Calculated properties

Q: What does r2SCAN on HSE06 geometries give for a carbon interstitial in α-aluminum(III) oxide (R-3c) (charge +3, spin 1/2, about C1 symmetry, nucleus: Al with 6 O at 1.83 to 2.05 Å, 2.36 Å from the atom with the most spin) (remark: a lower, rearranged state exists; the isotropic part lacks core polarization)?
A: The a_iso(²⁷Al) is -11.1 MHz and the b(²⁷Al) = (A∥ − A_iso)/2 is 0.86 MHz.

Task: estimate the DD-PBE0 on HSE06 geometries result for a germanium-on-aluminum substitution in AlN (aluminium nitride) (charge 0, spin 1/2, about Cs symmetry, nucleus: Al with 4 N at 1.89 to 1.90 Å, 5.2 Å from the atom with the most spin) (remark: this charge is never the stable one; rough, as it's sensitive to the k-mesh; the isotropic part lacks core polarization).
Answer: a_iso(²⁷Al) 8.75 MHz and b(²⁷Al) = (A∥ − A_iso)/2 0.26 MHz